Calculated properties

| Compound | Case | Functional | Remark | Result |
|---|---|---|---|---|
| SiMe3Cl adsorbed on fluorinated monoclinic HfO2(-111), with 18.3 F per nm² | coverage 0.76 per nm², intact | ωB97M-V//r²SCAN+rVV10 | not checked against measurements; the surface is metastable, as it has a lower form; a bond of the surface opens | adsorption energy E_ads (negative = exothermic) -0.76 eV |
| HCl adsorbed on bare In0.5Ga0.5As(110) | coverage 0.69 per nm², intact | RPA@PBEsol//r²SCAN+rVV10 | not checked against measurements; the alloy is an ordered stand-in; at best metastable, as a reacted form is lower in r2SCAN+rVV10 | adsorption energy E_ads (negative = exothermic) -0.30 eV |
| AlMe2Cl adsorbed on fluorinated monoclinic ZrO2(-111), with 18.0 F per nm² | coverage 0.75 per nm², intact | r²SCAN+rVV10 | not checked against measurements; counts from the monomer, though the vapour can be largely dimers; the surface is metastable, as it has a lower form; at best metastable, as a reacted form is lower in r2SCAN+rVV10; a bond of the surface opens | adsorption energy E_ads (negative = exothermic) -1.45 eV |
| HfCl4 adsorbed on bare α-Al2O3(0001) | coverage 0.73 per nm², intact | rev-vdW-DF2//r²SCAN+rVV10 | not checked against measurements; at best metastable, as a reacted form is lower in r2SCAN+rVV10 | adsorption energy E_ads (negative = exothermic) -3.95 eV |
| N₂H₄ on O-precovered Ru(0001) (11.8 O/nm²) | 1.02 nm² cell | r²SCAN+rVV10//rev-vdW-DF2 | the same calculation in rev-vdW-DF2 missed its lab check on clean surfaces | E_ads (negative if bound) -1.66 eV; adsorption energy difference from the bare surface (positive if weaker) 0.26 eV |
| benzotriazole adsorbed on amorphous SiO2 with 4.1 Si-CH3 per nm² | coverage 0.69 per nm², intact | rev-vdW-DF2//r²SCAN+rVV10 | not checked against measurements; one small patch, and a learned potential made the glass | adsorption energy E_ads (negative = exothermic) -0.76 eV |
| MoCl₅ on Si-terminated tetragonal MoSi₂(112) | - | optB88-vdW//rev-vdW-DF2 | the same calculation in rev-vdW-DF2 missed its lab check; some starts fell apart, so it may be short-lived | E_ads (negative if bound) -3.44 eV; E_f [reference phases: Mo(s), HCl(g), H₂(g)] -4.47 eV |
| 3-hexyne adsorbed on hydroxylated anatase TiO2(001), with 4.7 terminal OH per nm² | coverage 0.78 per nm², intact | ωB97M-V//r²SCAN+rVV10 | not checked against measurements; the real surface's reconstruction is left out | adsorption energy E_ads (negative = exothermic) -0.72 eV |
| AlH₃(N(CH₃)₃)/RuAl(100) (Al-terminated) | - | optB88-vdW//rev-vdW-DF2 | the same calculation in rev-vdW-DF2 missed its lab check | E_ads (negative if bound) -2.07 eV; reaction energy to form it from solid aluminum and gaseous CH₄, NH₃ and H₂ 0.31 eV |
| CH₃ adspecies on the Al termination of CuAl₂(001) (theta phase) | - | RPBE//rev-vdW-DF2 | the same calculation in rev-vdW-DF2 missed its lab check | E_ads (negative if bound) -1.95 eV; formation energy w.r.t. CH₄(g) + H₂(g) 0.42 eV |
| Co(tmeda)Cl2 adsorbed on Co/Si-terminated CoSi(100) precovered with 16.6 Si per nm² | 1.56 nm² cell, tmeda: tetramethylethylenediamine | RPBE//rev-vdW-DF2 | the same calculation in rev-vdW-DF2 missed its lab check on clean surfaces; the surface itself rearranges; the layer rearranges into a lower form than its reference; an adsorbed state may be short-lived | E_ads (negative if bound) -0.74 eV |
| cyclo[C(CCH)CHCHCHCHCH]* on Mo(110) | - | optB88-vdW//rev-vdW-DF2 | the same calculation in rev-vdW-DF2 missed its lab check | E_ads (negative if bound) -5.20 eV; formation energy w.r.t. CH₄(g) + H₂(g) 5.59 eV |